{"compound": "rutile SnO2", "space_group": "P4_2/mnm", "system": "rhenium on the tin site, charge +2, spin 1/2, about D2h symmetry, nucleus: Sn with 6 O at 2.04 to 2.14 Å, 3.22 Å from the atom with the most spin, mean of 2 alike", "method": "HSE06 hybrid DFT", "remark": "the isotropic part lacks core polarization", "isotropic component of the tin-119 hyperfine tensor [MHz]": -874, "axial component b of the tin-119 hyperfine tensor (A∥ = A_iso + 2b) [MHz]": -22.3}